Simulation summary

Crystal  Space group  System  Functional  Remark  Highest Γ-point phonon frequency [cm^-1]
tetragonal Hg2GeSiAs4  I-4  +2% uniaxial strain along [001], other dimensions held  DFT (r2SCAN)  without LO-TO splitting  354
rhombohedral Sn3NO4F3  R3  at 10 GPa  PET-OMAD-S (machine-learned potential)  without LO-TO splitting  1320
trigonal HfSn3S3Se5  P3m1  -  rVV10  without LO-TO splitting  300
monoclinic SrGdO4  Cm  -  DFT (r2SCAN)  doubtful: the cells may be in different spin or electronic states, so their differences needn't come from the stated change; without LO-TO splitting  1155